First-principles data

Formula & Space group & Theory & Remark & Energy of mixing from VCu5 and MoCu5 in the Cmmm structure [meV/atom] \\
\hline
monoclinic intermetallic VMoCu10 & C2/m & DFT-PBEsol & doubtful: the cell and its end members may not have kept one structure & 13.58 \\